Within HISS, a Si vacancy close to the interface between pseudomorphic Si and the underlying Si0.75Ge0.25(001) (2.0 Å on the Si side of interface 1, site bonded to 4 Si atoms) (remark: one site in one model; one charge is only metastable; a nearby site is lower; a lower state of another sort isn't counted; the same calculation in HSE06 missed its lab check) is found to have a (+2/+1) charge transition level above the VBM of Si0.75Ge0.25 of -0.11 eV and a (-1/-2) charge transition level above the VBM of Si0.75Ge0.25 of 1.10 eV. Within r2SCAN meta-GGA, an O atom (bonded to 1 Ga and 3 Zn at 1.86 to 2.09 Å) in amorphous Ga-Zn oxide (Ga:Zn = 1:5) (defect-free, quenched sample 6) (remark: such values missed their lab check; a learned potential made the glass; the sign means little, as η is near 1) is found to have a ¹⁷O quadrupolar coupling constant C_Q of -1.95 MHz and an asymmetry η_Q of the quadrupole coupling tensor of 0.93. antipolar orthorhombic (Pbca) HfO2 with Sc on 6.25% of the cation sites and W on 3.12% of the cation sites (stress-free, one quasi-random Hf29Sc2WO64 cell) was studied in DFT-LDA (remark: not checked against measurements), where its calculated band-gap energy (counting any defect levels) equals 2.5 eV. layered hexagonal Zn0.67Mg0.33O doped with 16.7 cat% Ca, held flat (cell and ions relaxed to zero stress, single Zn24Mg16Ca8O48 SQS cell) was studied in r²SCAN+rVV10, where its effective coordination of O atoms equals 4.6 and its mean interatomic distance from O to its bonded neighbors equals 2.069 Å. Al at the Cu(111)/W(110) coincidence interface (one solute per 1.11 nm² of interface, lattice-matched at 10:8 surface cells with a 5.3° twist, mismatch strain of -0.3% and -2.3% taken up by W) was studied in DFT (PBEsol) (remark: the same calculation in r2SCAN missed its lab check; an idealized interface, with no sites tried inside the W; the conductor would break within itself first), where its free-surface minus interface segregation energy per solute atom (Rice-Wang, negative = embrittling), with the solute on the Cu fracture surface equals -0.05 eV. Within harmonic transition-state theory on rev-vdW-DF2, the reaction Hf(NH)Br3* → HfNBr3* + H* on Hf/N-terminated HfN(100) (remark: this method missed its lab check on barriers) is found to have a log₁₀ of the forward rate constant k_f (s⁻¹) at 200 °C of -5.0, a log₁₀ of the forward rate constant k_f (s⁻¹) at 300 °C of -1.9, a log₁₀ of the forward rate constant k_f (s⁻¹) at 400 °C of 0.3 and a base-10 logarithm of the per-site reverse rate constant in s⁻¹ at 300 °C and unit coverages of 0.6. An added O atom (bonded to 1 H at 0.97 Å and 1 Si at 1.60 Å with an angle of 120°; 4.8 Å into the amorphous SiO2 from the interface) at a Si dangling bond (backed by three O) with added OH (charge 0; 4.5 Å into the amorphous SiO2 from the interface) in a stack of SiO2 on Si0.75Ge0.25(110) pseudomorphic to Si was studied in HSE06 ΔSCF (remark: atoms' shifts narrowly missed their lab check; one small model of the interface), where its O 1s binding energy shift relative to the average inside the defect-free amorphous SiO2 equals -0.38 eV. Within r2SCAN meta-GGA, a defect pair of a fluorine atom occupying an oxygen lattice site and a lanthanum atom occupying a hafnium lattice site (FO–LaHf) in monoclinic hafnium(IV) oxide (charge -2, on the O site with 3 Hf at 2.04 to 2.14 Å, atom: F with 3 Hf at 2.07 to 2.74 Å, 2 O at 2.29 to 2.44 Å and 1 La at 2.42 Å, part of the defect) is found to have a ground-state Bader charge of F of -0.82 e. Within optB88-vdW//rev-vdW-DF2, Al(Me-amd)Cl adsorbed on Al-terminated Ni2Al3(10-11) (Me-amd: N,N'-dimethylacetamidinate) (remark: the same calculation in rev-vdW-DF2 missed its lab check) is found to have a formation energy referenced to solid Al and gas-phase CH4, NH3, HCl and H2 of -0.47 eV. La,Sc-codoped polar orthorhombic (Pca2_1) ZrO2 with La on 6.25% and Sc on 6.25% of the cation sites and compensating vacancies on 3.12% of the O sites (cell and ions relaxed to zero stress, single Zr28La2Sc2O62 SQS cell) was studied in r2SCAN meta-GGA (remark: not checked against measurements; a more distorted form of the stress-free polar phase is lower), where its average ion-clamped dielectric constant ε_∞ equals 4.92. Within r²SCAN+rVV10, NH2 adsorbed on GaAs(100)-(2×2), ending in As dimers with one H each (coverage 0.78 per nm², reacted: NH3 (with H from the surface, unbound)) (remark: not checked against measurements; other products may be lower) is found to have a reactive adsorption energy E_ads vs. gas-phase adsorbate (more negative = stronger binding) of -2.05 eV. The band of the Mo-C stretch of C bonded to Mo and O (mixed with the torsion of NH2 bonded to Si; the lower in wavenumber of 2 such; one mode per cell) at the reacting site after the step Mo(CO)6 → Mo(CO)5* + CO on (0001) face of beta-Si3N4 carrying 6.0 NH2 sites and 6.0 NH sites per nm² (A_cell = 1.5 nm²) was studied in rev-vdW-DF2 (remark: the product may have lower forms), where its mean length of the bonds involved in the stretch equals 2.029 Å. Within B3LYP-D4/C-PCM, the transition state in the aqueous oxidation of the Si-Si bond of SiH3-SiH3 (a cluster model of silicon) by H2O2 with H3O⁺ (3 further explicit waters, etchant at 1 mol/L, its parts already together, one-step oxidation; at this point: 2 Si-O bonds form, Si-Si breaks, O-O breaks and 2 H transfers) is found to have a distance between the central Si and the leaving Si of 2.413 Å, an imag. freq. (abs. value) of 471 cm⁻¹, a Si-O distance (forming bond) of 2.681 Å and an angle of the bond being formed to the leaving-group bond of 44 degrees. Within optB86b-vdW on r²SCAN geometries, Fe dissolved in cubic rhodium aluminide (Pm-3m, cubic) (rich limits from the elemental reference phases or the onset of spontaneous vacancy formation, neglecting secondary compound phases) (remark: the same calculation in r2SCAN missed its lab check) is found to have an activation energy for Al-vacancy-mediated diffusion at equilibrium under Rh-rich conditions, referenced to the most stable site of 2.57 eV and an equilibrium E_a for Al-vacancy-assisted diffusion from the ground-state site, Al-rich of 6.56 eV. Within rev-vdW-DF2, H diffusing outward at the Ti(0001) surface (hydrogen at 1.9 atoms/nm², resurfacing from the most favorable site at most 2.15 Å deep to the most favorable surface site) (remark: this method missed its lab check; magnetic, but relaxed without spin) is found to have an overall ΔE‡ (no ZPE correction) of 0.36 eV, a zero-point vibrational energy (ZPVE) correction to the barrier height of -0.01 eV and an attempt frequency at 300 °C of 1e+13 s⁻¹. A defect pair of a lanthanum atom occupying a zirconium lattice site and a nitrogen atom occupying an oxygen lattice site (LaZr–NO) in monoclinic zirconium(IV) oxide (charge -1, spin 1/2, on the O site with 4 Zr at a mean 2.21 Å, about C1 symmetry, nucleus: La with 6 O at 2.24 to 2.46 Å and 1 N at 2.44 Å, part of the defect, 2.44 Å from the atom with the most spin) was studied in r²SCAN on HSE06 geometries (remark: this charge is never the stable one), where its site spin magnetisation (Voronoi-cell integration) equals 0.052 electrons.